Simulation summary

When SrLuCuSe3 in Cmcm, no. 63 is calculated with DFT (r2SCAN), the electronic permittivity is 6.74, the ionic permittivity is 8.61, the refractive index is 2.60, the birefringence is 0.174, the reflectance below the gap is 0.197 and the electronic polarisability is 22.4 Å³ per formula unit.
We ran r2SCAN+U on Cr2(PO4)I in P21/c, no. 14 (at 300 K) and found that its median free path (heat carriers) is 6.0 nm, its median speed (heat carriers) is 2.0 km/s and its median lifetime (heat carriers) is 4.1 ps.
When Ca3Al3N5 in P-1, no. 2 is calculated with DFT (r2SCAN), the rms displacement along one axis at 298 K (Ca) is 0.089 Å, the rms displacement along one axis at 298 K (Al) is 0.064 Å and the rms displacement along one axis at 298 K (N) is 0.080 Å.
We ran DFT (r2SCAN) on BaAgF6 in R-3m, no. 166 (remark: has imaginary modes) and found that its most imaginary phonon frequency is -345 cm-1.
When L10 MnIr is calculated with DFT (r2SCAN), the vibrational free energy (50 K) is 33 meV/atom, the vibrational free energy (100 K) is 30 meV/atom, the vibrational free energy (200 K) is 14 meV/atom, the vibrational free energy (298 K) is -14 meV/atom, the vibrational free energy (600 K) is -140 meV/atom and the vibrational free energy (1000 K) is -367 meV/atom.
We ran r2SCAN+U and HSE06 on In3CrO6 in R-3, no. 148 and found that its strongest infrared line is 416 cm-1, its strongest infrared line's intensity is 1987 km/mol, its total infrared intensity is 6908 km/mol and its highest polar longitudinal frequency is 669 cm-1.
We ran r2SCAN and HSE06 on TlCuAsO4 in C2/c, no. 15 and found that its electronic permittivity is 3.61, its ionic permittivity is 5.51, its refractive index is 1.90, its birefringence is 0.130, its reflectance below the gap is 0.096 and its electronic polarisability is 12.5 Å³ per formula unit.
We ran HSE06 + spin-orbit coupling on p-type conduction in calcium ferrite-type CaAl2O4 in Pnma, no. 62 and found that its Seebeck coefficient at 600 K (doping 1e+18 per cm³) is 723 μV/K, its Seebeck coefficient at 600 K (doping 1e+19 per cm³) is 525 μV/K, its Seebeck coefficient at 600 K (doping 1e+20 per cm³) is 329 μV/K and its Seebeck coefficient at 600 K (doping 1e+21 per cm³) is 152 μV/K.
When Ba2CuSi2O7 in P-421m, no. 113 is calculated with r2SCAN and HSE06, the static dielectric constant is 9.
When ScSi2 in I41/amd, no. 141 is calculated with DFT (r2SCAN), the plasma energy is 4.8 eV, the root mean square Fermi speed is 0.60 ×10⁶ m/s, the coupling weighted logarithmic mean phonon energy is 25 meV, the coupling weighted root mean square phonon energy is 29 meV, the lambda times mean square phonon energy is 420 meV² and the phonon energy below which half of lambda lies is 27 meV.
When BaCaSc2F10 in I4/mmm, no. 139 (at 300 K) is calculated with DFT (r2SCAN), the median free path (heat carriers) is 13 nm, the median speed (heat carriers) is 2.6 km/s and the median lifetime (heat carriers) is 4.9 ps.
When La2Cl5 in P21/m, no. 11 (at 600 K) is calculated with r2SCAN+rVV10, the lattice thermal conductivity is 1.3 W/(m K), the isotopically pure lattice thermal conductivity is 1.3 W/(m K), the lattice thermal conductivity in 100 nm grains is 1.1 W/(m K), the lattice thermal diffusivity is 0.88 mm²/s, the isochoric heat capacity is 1.48 MJ/(m³ K) and the heat capacity weighted anharmonic linewidth percent of frequency is 4.2.